Calculated properties

RPBE-D3//r2SCAN+rVV10 gives CF₂ at the mono-H-terminated Ge(110) surface, one H per topmost Ge (coverage 0.74 per nm², reacted: CHF2 (with H from the surface, on Ge)) (remark: not checked against measurements; other products may be lower) a reactive adsorption energy E_ads vs. gas-phase adsorbate (more negative = stronger binding) of -2.40 eV.